DFT results

Q: What does PBEsol on HSE06 geometries give for the calcium-sulfur pair (Ca_Ga–S_N) in GaN (charge +1, spin 1/2, about Cs symmetry, nucleus: Ga with 4 N at 1.92 to 1.95 Å, 1.95 Å from the atom with the most spin, mean of 2 alike)?
A: The quadrupole coupling eQVzz/h of ⁶⁹Ga is 13.0 MHz and the net spin on the atom (in its Voronoi cell) is -0.002 electrons.